Computed values

Task: estimate the DFT-HSE06 result for a neutral Sb vacancy (next to 4 In) in In4BSb5 [Cm] (30-atom cell).
Answer: electronic DOS in a window of about ±0.4 eV centered on the Fermi energy 0.129 states/eV per atom